Formula & System & Theory & Remark & lg of the uptake rate on TiN(100) relative to that on Si$_{3}$N$_{4}$, at 150 °C & lg of the uptake rate on TiN(100) relative to that on Si$_{3}$N$_{4}$, at 250 °C \\
\hline
bare TiN(100) versus amorphous Si3N4 with 4.3 NH2 and 4.3 NH per nm² & initial uptake of RuO4 after the inhibitor pyridine (100 Pa; a layer with a one-molecule gap in each cell wherever it stays), precursor at 10 Pa & transition-state theory on optB88-vdW//r2SCAN+rVV10 (no better than guessing on published processes) & r2SCAN+rVV10 missed its lab check on sticking probabilities; first steps on ideal surfaces, not a film's selectivity; one patch of a glass that a learned potential made; the slab has a lower form; this approach missed its lab check on selectivity; uptake on TiN(100) may be too high & 7.9 & 7.3 \\